Computed values

r2SCAN+rVV10 run on NH2/NH-terminated amorphous Si3N4 (4.3 NH2/nm², 4.3 NH/nm²), reaction N-H* + WF6 → N-WF5* + HF at a full inhibitor layer of acetic acid (bound by AcOH + NH2* → C2H3O2* + NH3; 4.3 per nm²), 1.16 nm² cell (remark: one patch of a glass that a learned potential made; the slab has a lower form) finished: reacting H···F separation at the transition state = 1.08 Å, reacting W···N separation at the transition state = 2.01 Å, reacting N···H separation at the transition state = 1.39 Å, reacting W···F separation at the transition state = 2.28 Å
r2SCAN+rVV10 run on amorphous SiO2 with 4.1 OH per nm², reaction O-H* + MoF6 → O-MoF5* + HF at a full inhibitor layer of bis(dimethylamino)dimethylsilane (bound by SiMe2(NMe2)2 + H* → SiC4H12N* + C2H7N; 2.1 per nm²), less one molecule per cell,, 1.45 nm² cell (remark: one patch of a glass that a learned potential made; the reference layer relaxed to a lower form; the slab has a lower form) finished: reacting H···F separation at the transition state = 1.06 Å, reacting Mo···O separation at the transition state = 2.07 Å, reacting O···H separation at the transition state = 1.29 Å, reacting Mo···F separation at the transition state = 2.24 Å